DFT results

Calculations on 2H-WS2 (uniaxially strained by -2.25% along [11-20]) with SevenNet-l3i5+D3(BJ) (machine-learned potential) yield an energy relative to the unstrained cell of 4.745 meV/atom and a uniaxial stress, positive in tension of -3.913 GPa.

With PET-OMAD-S+D3(BJ) (machine-learned potential), we obtain for CdSnS2 (space group R3m) (uniaxially strained by +1.5% along [1-100]) an energy relative to the unstrained cell of 0.375 meV/atom and a uniaxial stress, positive in tension of 0.383 GPa.

With GGA-PBE, we obtain for 4H-Ge (+5.4% shear deformation between [1-100] and [11-20]) an energy relative to the unstrained cell of 9.836 meV/atom and a shear stress of 2.411 GPa.

With SevenNet-l3i5 (machine-learned potential), we obtain for AlBN2 (space group P3m1) (biaxial ε∥ = -1.6%, (0001) plane) an energy relative to the unstrained cell of 7.165 meV/atom and a mean in-plane stress, positive in tension of -8.923 GPa.